Calculated properties

[optB86b-vdW] Co2CuAl [C2/c], (001) surface, 8.3 Å film (remark: doubtful: it includes the strain energy of another functional's geometry): surface formation energy = 1.80 J m-2